| formula | space group | functional | result |
|---|---|---|---|
| Ba7Sr8VO4(O2)14 | P1, #1 | r2SCAN0 | calculated smallest valence-to-conduction band separation at the same k-point 3.13 eV; ρ_calc 4.97 g cm⁻³; ΔE vs. competing phases 130 meV/atom |
| Tl2PbW2O8 | R-3m, #166 | r2SCAN+rVV10 | electron DOS mass 4.28 mₑ; density of states effective mass of holes mdh 6.27 mₑ; minimum CB to CB+1 separation ΔE_min around the CBM 0.40 eV; smallest principal value of the conduction-band effective mass tensor 1.11 mₑ; electron effective mass in the heaviest direction 1.22 mₑ; splitting between the spin-up and spin-down conduction band minima 0.00 eV |
| Ti2Mo2C3 (31-1) | C2/m, #12 | RPA, on RPBE's structures | RPA adsorption energy of CO -1.55 eV |
| ErMo6S8 | R-3, #148 | r2SCAN meta-GGA | ρ_calc 6.12 g cm⁻³; ΔE vs. competing phases -18 meV/atom; DOS at EF 0.37 per eV per atom |
| YReB4 | Pbam, #55 | r2SCAN+rVV10 | G-modulus 207 GPa; Young's modulus E 482 GPa |
| GdMgIn | P-62m, #189 | r2SCAN meta-GGA | atomic volume 25.9 Å^3/atom |
| Ti7Ta8PtC16 | P-1, #2 | r2SCAN meta-GGA | total magnetic moment per atom 0.00 Bohr magnetons per atom |
| Ag2In2GeS6 | Cc | r2SCAN meta-GGA | total magnetic moment per atom 0.00 Bohr magnetons per atom |
| Rb2Zn3F8 | R-3m, #166 | r2SCAN+rVV10 | G-modulus 16 GPa; Young's modulus E 44 GPa |
| lanthanum stannate pyrochlore | - | a fit to the RPA's screening (on r2SCAN's bands) | range-separation parameter μ 1.42 Å⁻¹ |
| AlSi2P | I-42d, #122 | HSE06 hybrid DFT | calculated band gap 1.19 eV |
| InSn16(BF4)7F28 | Cm, #8 | r2SCAN+rVV10 | atomic volume 15.3 Å^3/atom |